ZrTa3SiGe3Te4 (Cm) by PBEsol (remark: doubtful: it includes the strain energy of another functional's geometry) -> energy of mixing from ZrTa3Si4Te4 and ZrTa3Ge4Te4 in the I4mm structure 3.213 meV/atom